Computed values

## tetragonal AlFe2Mn (space group I4/mmm), substitutional Ag impurity at the Mn site, 1 in 8
PBEsol+DMFT results
maximum dynamically screened moment of a d shell in the paramagnetic state: 2.380 μB
maximum instantaneous local moment of a d shell: 2.827 μB

## SnTi6Sb2, slab cut parallel to the (10-10) plane, about 12 Å thick (on the ordered crystal's own axes), with Ta for the outermost Ti
PBEsol+DMFT results
maximum dynamically screened moment of a d shell in the paramagnetic state: 0.341 μB
maximum instantaneous local moment of a d shell: 1.701 μB
quasiparticle mass enhancement: 1.264

## Fe8Co4Si3Ge (space group P-43m)
PBEsol+DMFT results
maximum dynamically screened moment of a d shell in the paramagnetic state: 2.428 μB
maximum instantaneous local moment of a d shell: 2.665 μB

## juangodoyite Na2CuC2O6 (space group P21/c)
PBEsol+DMFT results
maximum dynamically screened moment of a d shell in the paramagnetic state: 0.836 μB
maximum instantaneous local moment of a d shell: 0.928 μB

## Mn3Ni (space group I4/mmm)
PBEsol+DMFT results
maximum dynamically screened moment of a d shell in the paramagnetic state: 1.058 μB
maximum instantaneous local moment of a d shell: 2.314 μB
quasiparticle mass enhancement: 2.176

## monoclinic RuScSr2O6 (space group C2/m), neutral Sr vacancy, 30-atom cell
PBEsol+DMFT results
remark: not the ground state
maximum dynamically screened moment of a d shell in the paramagnetic state: 2.017 μB
maximum instantaneous local moment of a d shell: 2.439 μB

## orthorhombic ordered Ta0.5Nb0.5Au (space group Cmm2)
PBEsol+DMFT results
maximum dynamically screened moment of a d shell in the paramagnetic state: 0.121 μB
maximum instantaneous local moment of a d shell: 1.741 μB
quasiparticle mass enhancement: 1.046

## tetragonal Au3TiMg2 (101) (space group P4/mmm), 12.1 Å film
PBEsol+DMFT results
maximum dynamically screened moment of a d shell in the paramagnetic state: 0.839 μB
maximum instantaneous local moment of a d shell: 1.792 μB
quasiparticle mass enhancement: 1.608

## tetragonal PdPtCoV (100) (space group I-4m2), 7.5 Å film
PBEsol+DMFT results
maximum dynamically screened moment of a d shell in the paramagnetic state: 1.186 μB
maximum instantaneous local moment of a d shell: 2.268 μB
quasiparticle mass enhancement: 1.945

## tetragonal VSiSb (space group P4/nmm), substitutional Mo impurity at the vanadium site, 1 in 8
PBEsol+DMFT results
maximum dynamically screened moment of a d shell in the paramagnetic state: 0.118 μB
maximum instantaneous local moment of a d shell: 1.835 μB

## MnCr2GeS6 (space group R3)
PBEsol+DMFT results
maximum dynamically screened moment of a d shell in the paramagnetic state: 2.917 μB
maximum instantaneous local moment of a d shell: 3.192 μB

## orthorhombic NiPdTe (010) (space group Pnma), 3.7 Å film
PBEsol+DMFT results
maximum dynamically screened moment of a d shell in the paramagnetic state: 0.488 μB
maximum instantaneous local moment of a d shell: 1.030 μB

## orthorhombic Al6Fe (space group Cmcm), substitutional As impurity at the Fe site, 1 in 4
PBEsol+DMFT results
maximum dynamically screened moment of a d shell in the paramagnetic state: 0.181 μB
maximum instantaneous local moment of a d shell: 1.651 μB

## Cu2MnSbS4 (space group I-42m), neutral Sb vacancy, 32-atom cell
PBEsol+DMFT results
maximum dynamically screened moment of a d shell in the paramagnetic state: 4.339 μB
maximum instantaneous local moment of a d shell: 4.403 μB

## Han purple (CuBaSi2O6) (space group I4/mmm), neutral H interstitial defect, 40-atom cell
PBEsol+DMFT results
maximum dynamically screened moment of a d shell in the paramagnetic state: 0.897 μB
maximum instantaneous local moment of a d shell: 1.044 μB

## orthorhombic MnTe2 (space group Cmcm), neutral Te vacancy, 24-atom cell
PBEsol+DMFT results
maximum dynamically screened moment of a d shell in the paramagnetic state: 3.472 μB
maximum instantaneous local moment of a d shell: 3.642 μB

## Hf2VPd2Ni2As4 (space group Pm), Zn substituting for Pd (10-fold site), 1 in 6
PBEsol+DMFT results
maximum dynamically screened moment of a d shell in the paramagnetic state: 1.885 μB
maximum instantaneous local moment of a d shell: 2.532 μB

## tetragonal Zn2NiFe (space group P4mm), neutral Fe vacancy, 32-atom cell
PBEsol+DMFT results
maximum dynamically screened moment of a d shell in the paramagnetic state: 1.994 μB
maximum instantaneous local moment of a d shell: 2.396 μB

## monoclinic AlCoAg2S4 (space group C2)
PBEsol+DMFT results
maximum dynamically screened moment of a d shell in the paramagnetic state: 1.965 μB
maximum instantaneous local moment of a d shell: 2.209 μB

## orthorhombic RhAuGeSe4 (space group Imma)
PBEsol+DMFT results
maximum dynamically screened moment of a d shell in the paramagnetic state: 0.000 μB
maximum instantaneous local moment of a d shell: 1.194 μB

## Nb2Ni (space group C2/m)
PBEsol+DMFT results
maximum dynamically screened moment of a d shell in the paramagnetic state: 0.103 μB
maximum instantaneous local moment of a d shell: 1.740 μB
quasiparticle mass enhancement: 1.203

## VMoS2Se2 (space group Cm)
PBEsol+DMFT results
maximum dynamically screened moment of a d shell in the paramagnetic state: 0.529 μB
maximum instantaneous local moment of a d shell: 1.848 μB
quasiparticle mass enhancement: 1.500

## orthorhombic AlMn3B4 (space group Pmmm), substitutional Ga impurity at the B site (8-fold site), 1 in 16
PBEsol+DMFT results
maximum dynamically screened moment of a d shell in the paramagnetic state: 1.358 μB
maximum instantaneous local moment of a d shell: 2.215 μB

## IrCo4Ag3 (space group P3m1)
PBEsol+DMFT results
maximum dynamically screened moment of a d shell in the paramagnetic state: 1.020 μB
maximum instantaneous local moment of a d shell: 1.691 μB
quasiparticle mass enhancement: 2.580